DFT results

Sn substituting for Zn, with H added, near the a-Al2O3/a-InGaZn4O7 interface, at a depth of 0.3 Å in amorphous InGaZn4O7 from interface 1; r²SCAN (remark: one site in one model; the glass itself may hold the carrier; its depth differs with its charge; the same calculation in HSE06 missed its lab check); transition level above valence band of amorphous InGaZn4O7 (+3/+1): 1.12 eV
missing O atom with N added, near the boundary of amorphous HfO2 on amorphous InGaZn4O7, at a depth of 0.6 Å in amorphous InGaZn4O7 from interface 1; HSE06 (remark: one site in one model; a metastable level; the glass itself may hold the carrier; this method missed its lab check); transition level above valence band of amorphous InGaZn4O7 (+1/0): 1.80 eV; transition level above valence band of amorphous InGaZn4O7 (0/-1): 1.63 eV